Calculated properties

amorphous InGaZnO4, O atom (bonded to 1 In, 2 Ga and 1 Zn; 3.55 Å from the defect) at interstitial H (charge -1; as H on metal; nearest metals Zn at 1.7 Å, Ga at 1.8 Å, Zn at 2.7 Å, Ga at 2.9 Å and Zn at 3.0 Å)
functional: HSE06 on r²SCAN geometries
remark: such values missed their lab check; a learned potential made the glass; usually not the lowest form at this charge
nuclear quadrupole coupling constant C_Q of ¹⁷O: 0.98 MHz

amorphous InGaZnO_x (In/Ga/Zn molar ratio 4/2/3), O atom (bonded to 2 In and 1 Zn; 1.86 Å from the defect) at interstitial H (charge +1; as a hydroxyl; nearest metals Zn at 2.4 Å, Zn at 2.5 Å, Zn at 2.6 Å, In at 2.8 Å and In at 3.6 Å)
functional: r²SCAN
remark: such values missed their lab check; a learned potential made the glass; includes a lasting rearrangement of the glass
nuclear quadrupole coupling constant C_Q of ¹⁷O: 4.16 MHz
EFG asymmetry parameter η: 0.12

a-InZnO (In:Zn = 1:3), O atom (bonded to 1 In and 3 Zn; 2.56 Å from the defect) at an O vacancy holding one H (charge +1; as H on metal; the missing O was bonded to 1 In and 3 Zn; nearest metals In at 1.9 Å, Zn at 2.0 Å, Zn at 2.0 Å, Zn at 2.3 Å and Zn at 3.4 Å)
functional: r²SCAN
remark: such values missed their lab check; a learned potential made the glass; includes a lasting rearrangement of the glass
nuclear quadrupole coupling constant C_Q of ¹⁷O: -2.07 MHz
EFG asymmetry parameter η: 0.81

amorphous In-Ga-Zn oxide (In:Ga:Zn = 4:1:1), O atom (bonded to 2 In and 2 Zn; 2.97 Å from the defect) at an O vacancy holding one H (charge +1; as H on metal; the missing O was bonded to 3 In and 1 Zn; nearest metals In at 2.0 Å, In at 2.2 Å, Zn at 2.3 Å, In at 2.4 Å and Zn at 3.2 Å)
functional: r²SCAN
remark: such values missed their lab check; a learned potential made the glass
nuclear quadrupole coupling constant C_Q of ¹⁷O: 1.94 MHz
EFG asymmetry parameter η: 0.84

a-InZnO (In:Zn = 2:1), O atom (bonded to 1 In and 3 Zn; 3.28 Å from the defect) at an O vacancy (charge 0; the missing O was bonded to 3 In; nearest metals In at 1.4 Å, In at 2.1 Å, In at 2.4 Å, In at 3.3 Å and In at 3.3 Å)
functional: LAK on r²SCAN geometries
remark: such values missed their lab check; a learned potential made the glass
nuclear quadrupole coupling constant C_Q of ¹⁷O: 1.93 MHz

a-GaZnO (Ga:Zn = 2:1), O atom (bonded to 2 Ga and 1 Zn; 3.49 Å from the defect) at an O vacancy holding one H (charge -1; as H on metal; the missing O was bonded to 2 Ga and 1 Zn; nearest metals Ga at 1.4 Å, Zn at 1.5 Å, Ga at 2.1 Å, Zn at 3.1 Å and Ga at 3.3 Å)
functional: LAK on r²SCAN geometries
remark: such values missed their lab check; a learned potential made the glass; metals trap two of the electrons, and in HSE06 such forms are almost never as stable as charge +1
nuclear quadrupole coupling constant C_Q of ¹⁷O: 5.10 MHz

amorphous InGaZnO_x (In/Ga/Zn molar ratio 3/1/2), O atom (bonded to 3 In and 1 Zn at 1.89 to 2.49 Å), defect-free, quenched sample 3
functional: r²SCAN
remark: such values missed their lab check; a learned potential made the glass; the sign means little, as η is near 1
nuclear quadrupole coupling constant C_Q of ¹⁷O: -1.52 MHz
EFG asymmetry parameter η: 0.92

amorphous InGaZnO_x (In/Ga/Zn molar ratio 2/3/1), O atom (bonded to 2 In and 1 Ga; 3.59 Å from the defect) at an O vacancy holding two H (charge +2; as one H on metal and a hydroxyl; the missing O was bonded to 2 In, 1 Ga and 1 Zn; nearest metals Ga at 1.8 Å, In at 2.2 Å, Zn at 2.5 Å, In at 2.5 Å and In at 3.6 Å)
functional: LAK on r²SCAN geometries
remark: such values missed their lab check; a learned potential made the glass
nuclear quadrupole coupling constant C_Q of ¹⁷O: 5.50 MHz

a-InGaO (In:Ga = 1:5), O atom (bonded to 3 Ga; 3.08 Å from the defect) at an O vacancy (charge +2; the missing O was bonded to 3 Ga; nearest metals Ga at 2.1 Å, Ga at 2.6 Å, Ga at 2.7 Å, Ga at 3.1 Å and Ga at 3.4 Å)
functional: HSE06 on r²SCAN geometries
remark: such values missed their lab check; a learned potential made the glass; includes a lasting rearrangement of the glass
nuclear quadrupole coupling constant C_Q of ¹⁷O: 3.64 MHz

a-InZnO (In:Zn = 1:1), O atom (bonded to 1 In and 3 Zn at 1.94 to 2.29 Å), defect-free, quenched sample 1
functional: r²SCAN with semicore states
remark: such values missed their lab check; a learned potential made the glass
nuclear quadrupole coupling constant C_Q of ¹⁷O: -2.16 MHz

amorphous InGaZnO_x (In/Ga/Zn molar ratio 2/1/1), O atom (bonded to 1 In and 2 Ga; 2.85 Å from the defect) at an O vacancy (charge 0; the missing O was bonded to 1 In, 1 Ga and 1 Zn; nearest metals Ga at 1.4 Å, In at 1.8 Å, Zn at 2.0 Å, In at 3.6 Å and In at 3.8 Å)
functional: LAK on r²SCAN geometries
remark: such values missed their lab check; a learned potential made the glass
nuclear quadrupole coupling constant C_Q of ¹⁷O: 4.56 MHz

amorphous InGaZnO_x (In/Ga/Zn molar ratio 1/3/2), O atom (bonded to 1 In, 1 Ga and 1 Zn; 2.77 Å from the defect) at an O vacancy holding one H (charge -1; as H on metal; the missing O was bonded to 1 Ga and 3 Zn; nearest metals Ga at 1.6 Å, Zn at 1.6 Å, Ga at 2.0 Å, Ga at 3.2 Å and Ga at 3.3 Å)
functional: HSE06 on r²SCAN geometries
remark: such values missed their lab check; a learned potential made the glass; it may ionize in a larger cell; metals trap two of the electrons, and in HSE06 such forms are almost never as stable as charge +1
nuclear quadrupole coupling constant C_Q of ¹⁷O: 4.24 MHz

amorphous InGaZnO_x (In/Ga/Zn molar ratio 3/1/1), O atom (bonded to 3 In and 1 Ga; 3.12 Å from the defect) at interstitial H (charge +1; as a hydroxyl; nearest metals In at 2.6 Å, In at 2.6 Å, In at 2.8 Å, In at 2.9 Å and In at 3.1 Å)
functional: r²SCAN
remark: such values missed their lab check; a learned potential made the glass
nuclear quadrupole coupling constant C_Q of ¹⁷O: -3.11 MHz
EFG asymmetry parameter η: 0.56

a-GaZnO (Ga:Zn = 1:2), O atom (bonded to 2 Ga and 1 Zn; 2.91 Å from the defect) at an O vacancy holding one H (charge -1; as H on metal; the missing O was bonded to 2 Ga and 2 Zn; nearest metals Ga at 1.8 Å, Zn at 2.6 Å, Zn at 2.8 Å, Zn at 3.3 Å and Zn at 3.4 Å)
functional: HSE06 on r²SCAN geometries
remark: such values missed their lab check; a learned potential made the glass; metals trap two of the electrons, and in HSE06 such forms are almost never as stable as charge +1; includes a lasting rearrangement of the glass
nuclear quadrupole coupling constant C_Q of ¹⁷O: 4.70 MHz

amorphous In-Ga-Zn oxide (In:Ga:Zn = 1:3:6), O atom (bonded to 1 Ga and 3 Zn; 3.79 Å from the defect) at interstitial H (charge -1; as a hydroxyl; nearest metals Zn at 2.4 Å, Zn at 2.4 Å, In at 2.6 Å, Zn at 2.7 Å and Zn at 2.7 Å)
functional: HSE06 on r²SCAN geometries
remark: such values missed their lab check; a learned potential made the glass; metals trap two of the electrons, and in HSE06 such forms are almost never as stable as charge +1; the sign means little, as η is near 1
nuclear quadrupole coupling constant C_Q of ¹⁷O: 2.21 MHz

amorphous InGaZnO_x (In/Ga/Zn molar ratio 1/1/2), O atom (bonded to 2 In, 1 Ga and 1 Zn; 3.02 Å from the defect) at an O vacancy holding one H (charge +1; as H on metal; the missing O was bonded to 1 In, 1 Ga and 2 Zn; nearest metals In at 2.0 Å, Zn at 2.3 Å, Zn at 2.4 Å, Ga at 2.7 Å and Zn at 3.5 Å)
functional: r²SCAN
remark: such values missed their lab check; a learned potential made the glass; includes a lasting rearrangement of the glass
nuclear quadrupole coupling constant C_Q of ¹⁷O: -3.82 MHz
EFG asymmetry parameter η: 0.43

amorphous InGaZnO_x (In/Ga/Zn molar ratio 5/1/6), O atom (bonded to 2 In and 2 Zn at 1.89 to 2.57 Å), defect-free, quenched sample 4
functional: LAK on r²SCAN geometries
remark: such values missed their lab check; a learned potential made the glass
nuclear quadrupole coupling constant C_Q of ¹⁷O: -2.13 MHz

amorphous InGaZnO_x (In/Ga/Zn molar ratio 3/2/1), O atom (bonded to 3 In; 3.30 Å from the defect) at interstitial H (charge +1; as a hydroxyl; nearest metals Ga at 2.4 Å, Ga at 2.7 Å, In at 2.8 Å, Ga at 3.1 Å and Ga at 3.4 Å)
functional: LAK on r²SCAN geometries
remark: such values missed their lab check; a learned potential made the glass
nuclear quadrupole coupling constant C_Q of ¹⁷O: 3.82 MHz

amorphous InGaZnO_x (In/Ga/Zn molar ratio 1/1/4), O atom (bonded to 2 In and 1 Zn; 2.56 Å from the defect) at an O vacancy holding one H (charge -1; as H on metal; the missing O was bonded to 1 In, 1 Ga and 1 Zn; nearest metals Ga at 2.0 Å, In at 2.1 Å, Zn at 2.4 Å, In at 3.2 Å and Zn at 3.5 Å)
functional: HSE06 on r²SCAN geometries
remark: such values missed their lab check; a learned potential made the glass; it may ionize in a larger cell; metals trap two of the electrons, and in HSE06 such forms are almost never as stable as charge +1
nuclear quadrupole coupling constant C_Q of ¹⁷O: 4.52 MHz

amorphous InGaZnO_x (In/Ga/Zn molar ratio 10/1/1), O atom (bonded to 3 In and 1 Zn at 1.98 to 2.39 Å), defect-free, quenched sample 1
functional: HSE06 on r²SCAN geometries
remark: such values missed their lab check; a learned potential made the glass
nuclear quadrupole coupling constant C_Q of ¹⁷O: -2.17 MHz

amorphous In-Ga-Zn oxide (In:Ga:Zn = 1:2:1), O atom (bonded to 1 In and 2 Ga; 2.85 Å from the defect) at interstitial H (charge -1; as H on metal; nearest metals Zn at 1.8 Å, In at 1.9 Å, Zn at 2.8 Å, Ga at 3.0 Å and Zn at 3.2 Å)
functional: r²SCAN
remark: such values missed their lab check; a learned potential made the glass; usually not the lowest form at this charge; includes a lasting rearrangement of the glass
nuclear quadrupole coupling constant C_Q of ¹⁷O: 5.26 MHz
EFG asymmetry parameter η: 0.72